compound; space group; case; method; remark; result; measured
Au-Ag-Pd-In compound AuAgPd2In; No. 160; at the lattice parameters of AuAgCu2In; HSE; -; computed band gap Eg 0.00 eV; -
CuPtCo2O4 (copper platinum cobalt oxide); No. 10; -; SevenNet-l3i5 (machine-learned potential); -; minimum optical phonon frequency ω_min at the Γ point (imaginary modes negative) -79.26 1/cm; -
Hf2TiIrO8 (hafnium titanium iridium oxide); No. 12; ε_biax = -3% in the (001) plane; r²SCAN; -; net magnetization 0.08 μB/atom; -
Co-Ag-Cu compound CoAg2Cu2; No. 139; ε_biax = -1% in the (001) plane; GGA-PBEsol; -; "density of states within about 0.2 eV of the Fermi energy 0.760 states/eV per atom; spin polarisation near the Fermi level -62.71 %; maximum site-projected spin moment 1.503 Bohr magnetons; atomic orbital magnetic moment (most magnetic element) 0.110 Bohr magnetons; total energy per atom referenced to zero strain 0.842 meV atom⁻¹; avg. in-plane stress (+ = tension) -0.757 GPa"; -
Ti-Co compound Ti2Co; No. 227; -; GGA-PBEsol; -; computed band gap Eg 0.00 eV; band gap 0 eV (a metal, no gap)
La2Ni4AlSi3 (lanthanum nickel aluminum silicide); No. 115; -; PET-OMat-S (machine-learned potential); -; minimum optical phonon frequency ω_min at the Γ point (imaginary modes negative) 90.10 1/cm; -
Mo2NbSe4Te2; No. 156; -; HSE06+D3(BJ); -; computed band gap Eg 0.00 eV; -
B2 MnPd; -; -; OFR2; not the ground state; net magnetization 2.22 μB/atom; -
VPtSe3Te; Cm; -; r2SCAN+D3(BJ); -; "unit-cell edge length a 13.15 Å; b 3.675 Å; unit-cell edge length c 6.048 Å; D_calc 7.627 g cm⁻³; average nearest-neighbour interatomic distance 2.486 Å; β (conventional cell) 114.5 °"; -
Co-Pt-Mn compound Co4Pt3Mn2; No. 12; -; GGA-PBEsol; -; "density of states within about 0.2 eV of the Fermi energy 1.349 states/eV per atom; spin polarisation near the Fermi level -14.02 %; maximum site-projected spin moment 3.002 Bohr magnetons"; -
Ag-Cd compound Ag7Cd; No. 69; -; DFT-LDA; -; atomic volume 16.3 Å^3/atom; -
Sc3ZnO (scandium zinc oxide); No. 63; -; r²SCAN; -; atomic volume 16.6 Å^3/atom; -